DFT results

Si–Si bond scission by HF₂⁻ in water for the silicon model cluster Si(SiH₃)F₂–SiH₃, 4 further explicit waters, etchant at 1 mol/L, associative path | ωB97M-V/C-PCM//B3LYP-D4 (remark: this method missed its lab check) | ΔGRC relative to isolated reactants (T = 25 °C): 19.6 kJ/mol | relative free energy ΔG of the adduct IM1 at 25 °C (separated reactants taken as zero): -1.5 kJ/mol | ΔG_TS2 (Si-F bond forming + H transfer, T = 25 °C, relative to the free reactants): 29.1 kJ/mol | relative Gibbs energy of the adduct INT2 (25 °C, separated reactants as zero): 22.0 kJ/mol | ΔG_rel(TS3) vs. separated reactants, Si-Si dissociation, 25 °C: 58.4 kJ/mol | G(Int3) − G(separated reactants) at 25 °C (Int3: bond cleaved, new group on the centre): 29.3 kJ/mol
aqueous oxidation of the Si-C bond in Si(OH)₂F-CH₂SiH₃, a cluster model of SiC or SiCO, by the HO₂⁻ anion, 3 further explicit waters, etchant at 1 mol/L, multistep oxidation | r2SCAN-D4/SMD//B3LYP-D4 (remark: this method missed its lab check; the change with temperature is unreliable) | log10 of the Eyring rate constant per bond (s⁻¹) at 80 °C and 1 M etchant: 2.5